First-principles data

DFT (r2SCAN) gives BePO2N in Cc a ΔEf of -2.00 eV atom⁻¹.
r²SCAN+rVV10 gives Cd3Li2GeTe3SeS2 in P1 (remark: with spin-orbit coupling) an energy relative to competing phases of 41 meV atom⁻¹.
r²SCAN+rVV10 gives a BiNdBr(111) slab in P4/nmm a surface energy per unit area of 0.39 J/m2.
DFT (r2SCAN) predicts that a β-trisilicon tetranitride(10-10) slab (remark: may be polar) has a surface energy per unit area of 2.83 J/m2. In experiments on Si3N4 (phase not stated), the mean surface energy is 1.8 J/m² (clean powder surface).
r²SCAN+rVV10 gives Pb2Se5 in C2 a V/N of 28.5 Å^3/atom.
AMSET without the carriers' screening of phonons (r²SCAN's bands fitted to HSE06's, with spin-orbit coupling) gives CdSbAs in I2_12_12_1 (temperature: 900, bands: hse06, carriers: holes, doping: 19) an AMSET-calculated hole mobility μh at 900 K of 36 cm²/Vs, an AMSET hole mobility along the second-best axis at 900 K of 45 cm²/Vs, a polar optical phonon (POP) fraction of intrinsic hole scattering at 900 K of 97 %, an intrinsic hole–polar-phonon scattering rate at 900 K of 110.4 per ps, an AMSET-calculated mobility at 900 K for a hole concentration of 10¹⁹ cm⁻³ of 33 cm²/Vs and an AMSET electrical conductivity at 900 K for a hole concentration of 10¹⁹ cm⁻³ of 56 S/cm.
r²SCAN+U predicts that CrLi2O3 in C2/c has a ρ_calc of 3.87 g/cm³ and an energy relative to competing phases of 49 meV atom⁻¹.
G0W0 from r²SCAN gives Sc2NaPS2 in P-3m1 an electron Fermi-surface complexity factor from one-shot GW of 5.1, a me* (G0W0, lightest direction) of 0.38 m₀, a G0W0 electron effective mass along the heaviest direction of 0.90 m₀, an assured Nv*K* for electrons from one-shot GW of 5.1 and an assured electron density-of-states effective mass (G0W0) of 1.41 m₀.
r²SCAN+U with independent particles and r²SCAN+U's gap, where absorption reaches 1 per μm gives delafossite CuFeO2 in R-3m (remark: by direct transitions alone, 0.15 eV above the indirect gap) an E(α = 1 μm⁻¹) of 1.08 eV.
DFT (r2SCAN) predicts that SrCuZn2 in Cmcm has a ρ_calc of 5.65 g/cm³, an energy relative to competing phases of 2 meV atom⁻¹, a cohesive energy of 2.37 eV atom⁻¹ and a Fermi-level density of states of 0.46 per eV per atom.
r²SCAN+rVV10 predicts that B3 beryllium telluride has a ρ_calc of 5.06 g/cm³, an energy relative to competing phases of -461 meV atom⁻¹ and a cohesive energy of 3.66 eV atom⁻¹. Experimentally, BeTe (F-43m) has a density of 5.09 g/cm³ (zincblende, calculated (X-ray) density) and a cohesive energy of 3.43 eV per atom (heats of formation).
r²SCAN, harmonic gives Ru3Sc3GeSi2 in P-62m (element: Ge) a lowest zone-centre optical mode frequency calculated with r2SCAN (negative if imaginary) of 135 1/cm, a r2SCAN maximum zone-center phonon frequency without the nonanalytic correction of 402 1/cm, a r2SCAN frequency of the softest cell-doubling mode (imaginary shown as negative) of 85 1/cm, a largest-magnitude imaginary frequency in the r2SCAN phonon spectrum (shown as negative, 0 if none) of 0 1/cm, a highest phonon frequency calculated with r2SCAN of 402 1/cm and a mean vibrational frequency from the r²SCAN functional of 227 1/cm.
r²SCAN+rVV10 predicts that W2TaHg3S6 in Pmc2_1 has a V/N of 20.6 Å^3/atom.
DFT (r2SCAN) predicts that a Ti3Ca2O8(20-25) slab in R-3m has a VBM depth below vacuum of 5.26 eV.
DFT (r2SCAN) predicts that PtGeO4 in P2/m has a shear modulus of elasticity of 116 GPa and an elastic modulus of 302 GPa.
r²SCAN+rVV10 gives BiYTe in P3m1 a ΔEf of -1.12 eV atom⁻¹.
hybrid DFT (HSE06) gives ZnAgNaSiS4 in Pc a calculated energy band gap of 3.48 eV.
B3LYP predicts that Zn3BeSe4 in P-43m has a ΔEf of -0.92 eV atom⁻¹.
DFT-LDA predicts that GaCuI4 in I-4 has a ρ_calc of 5.43 g/cm³ and an energy relative to competing phases of -29 meV atom⁻¹.
DFT (r2SCAN) predicts that orthorhombic calcium ferrate(IV) (remark: the magnetic order is undecided) has a net magnetization of 0.86 T, a magnitude of the spin polarisation of the Fermi-level density of states of 2 % and an energy of the lowest non-ferromagnetic order relative to the ferromagnetic state of 1 meV per magnetic atom.
r²SCAN+rVV10 predicts that TaTl3Se2 in R3m has a net spin moment of 0.00 μ_B/atom.
DFT (r2SCAN) predicts that Mo4O7F in P1 has a shear modulus of elasticity of 111 GPa and an elastic modulus of 288 GPa.
r²SCAN+U gives SnCu3O4 in C2/m an integrated intensity of the strongest infrared band of 1011 km/mol per formula unit, a volume-normalised total infrared band strength of 33.59 km/mol per Å³, a fraction of the total IR intensity in the strongest line of 30 % and a highest Γ-point phonon frequency without LO–TO splitting of 690 1/cm.
hybrid DFT (HSE06) gives TiP2O6S in Fdd2 a calculated energy band gap of 3.38 eV.